DFT results

Q: What does SevenNet-l3i5 (machine-learned potential) give for ordered Cs₁.₅Na₁.₅H₂F (space group Amm2)?
A: The maximum zone-centre vibrational frequency of the computational cell is 787.0 cm⁻¹.

Task: estimate the DFT-LDA result for CaBrF (space group F-43m).
Answer: maximum zone-centre vibrational frequency of the computational cell 250.9 cm⁻¹

Q: What does r2SCAN meta-GGA give for YSc₂Cu₃O₆ (space group C2/m)?
A: The maximum zone-centre vibrational frequency of the computational cell is 694.7 cm⁻¹ and the ΔH_mix relative to ScCuO₂ (R-3m) and YCuO₂ (R-3m) is 12.48 meV atom⁻¹.

Task: estimate the PET-MAD-S 1.6 (machine-learned potential) result for BaSr₂S₃ (space group P-3m1).
Answer: maximum zone-centre vibrational frequency of the computational cell 266.4 cm⁻¹

Q: What does MACE-MPA-0 (machine-learned potential) give for InGeScTe3 (space group C2) (remark: doubtful: it relaxed to a cell whose proportions differ from the given one's by over 8%)?
A: The maximum zone-centre vibrational frequency of the computational cell is 182.5 cm⁻¹.

Q: What does r2SCAN meta-GGA give for YPb₂ (space group P2₁/m)?
A: The maximum zone-centre vibrational frequency of the computational cell is 151.3 cm⁻¹.

Q: What does SevenNet-0+D3(BJ) (machine-learned potential) give for CuAgS₂C₂O₆F₆ (space group R3)?
A: The maximum zone-centre vibrational frequency of the computational cell is 1115 cm⁻¹.

Q: What does DFT-LDA give for Ag₃VTe₄ (space group P-43m)?
A: The maximum zone-centre vibrational frequency of the computational cell is 259.3 cm⁻¹, the Voigt-Reuss-Hill Poisson ratio ν_VRH is 0.326, the polycrystalline longitudinal sound velocity is 2.471 km s⁻¹, the transverse sound velocity vt of the polycrystalline aggregate is 1.257 km s⁻¹ and the θD from elastic constants is 136.5 K.

Task: estimate the r2SCAN meta-GGA result for Ba₂TiSnS₆ (space group R-3).
Answer: maximum zone-centre vibrational frequency of the computational cell 376.5 cm⁻¹

Q: What does r2SCAN meta-GGA give for A15 Mo3Pt (space group Pm-3n)?
A: The maximum zone-centre vibrational frequency of the computational cell is 251.9 cm⁻¹, the Voigt-Reuss-Hill Poisson ratio ν_VRH is 0.356, the polycrystalline longitudinal sound velocity is 5.612 km s⁻¹, the transverse sound velocity vt of the polycrystalline aggregate is 2.653 km s⁻¹ and the θD from elastic constants is 356.3 K.

Task: estimate the DFT (PBEsol) result for CdHg3S4 (space group P-43m).
Answer: maximum zone-centre vibrational frequency of the computational cell 278.1 cm⁻¹ and ΔH_mix relative to CdS (F-43m) and HgS (F-43m) 3.011 meV atom⁻¹

Task: estimate the r2SCAN meta-GGA result for Cu₄SeO (space group P-43m).
Answer: maximum zone-centre vibrational frequency of the computational cell 598.9 cm⁻¹

Q: What does SevenNet-0 (machine-learned potential) give for ordered MgSb₁.₅As₀.₅ (space group C2)?
A: The maximum zone-centre vibrational frequency of the computational cell is 245.1 cm⁻¹ and the ΔH_mix relative to MgAs₂ (I4122) and MgSb₂ (I4122) is -11.54 meV atom⁻¹.

Q: What does r²SCAN+D3(BJ)-ATM give for K₆OTe₂ (space group Fm-3m)?
A: The maximum zone-centre vibrational frequency of the computational cell is 343.1 cm⁻¹.

Task: estimate the EAM (force field) result for ZrNi₃ (space group Fmmm).
Answer: maximum zone-centre vibrational frequency of the computational cell 322.3 cm⁻¹

Q: What does HSE06 hybrid DFT give for Ba₂Sb (space group I4/mmm)?
A: The maximum zone-centre vibrational frequency of the computational cell is 110.2 cm⁻¹.

Q: What does PET-OMAD-S (machine-learned potential) give for CaAg₂La (space group Immm)?
A: The maximum zone-centre vibrational frequency of the computational cell is 161.3 cm⁻¹.

Q: What does HSE06 hybrid DFT give for ordered CdS₀.₂Se₀.₈ (space group I-4)?
A: The maximum zone-centre vibrational frequency of the computational cell is 260.6 cm⁻¹.

Task: estimate the DFT (PBEsol) result for BaZrSiO₅ (space group C2/c).
Answer: maximum zone-centre vibrational frequency of the computational cell 915.6 cm⁻¹

Task: estimate the MACE-MPA-0 (machine-learned potential) result for LaYNi₂ (space group Pm).
Answer: maximum zone-centre vibrational frequency of the computational cell 154.9 cm⁻¹ and ΔH_mix relative to LaNi (Cmcm) and YNi (Cmcm) 10.75 meV atom⁻¹

Task: estimate the PET-OMat-S (machine-learned potential) result for Sc2TeSe3 (space group Cm).
Answer: maximum zone-centre vibrational frequency of the computational cell 236.4 cm⁻¹ and ΔH_mix relative to ScTe₂ (Immm) and ScSe₂ (Immm) -8.096 meV atom⁻¹

Q: What does r2SCAN meta-GGA give for ordered Cs₀.₅K₀.₅Br (space group R-3m)?
A: The maximum zone-centre vibrational frequency of the computational cell is 118.3 cm⁻¹.

Experiment gives unstrained NiO (NaCl type, rhombohedrally distorted, R-3m) an ordered moment of 1.8 μB (for Ni).
Q: What does DFT (PBEsol) give for NiO (space group R-3m) (uniaxial ε_[1-100] = -3%, ε⊥ = 0)?
A: The maximum zone-centre vibrational frequency of the computational cell is 450.1 cm⁻¹, the largest single-site spin moment (m_max) is 1.282 μB, the total energy per atom referenced to zero strain is 8.433 meV atom⁻¹ and the tension-positive uniaxial stress is -10.59 GPa.

Task: estimate the MACE-MPA-0 (machine-learned potential) result for BaScP (space group P4/nmm).
Answer: maximum zone-centre vibrational frequency of the computational cell 279.4 cm⁻¹